Calculated properties

Within DFT-PBEsol, titanium gallium nitride (Ti6Ga2N) (Fm-3m) is found to have a density of states within about 0.2 eV of the Fermi level of 1.343 states/eV per atom.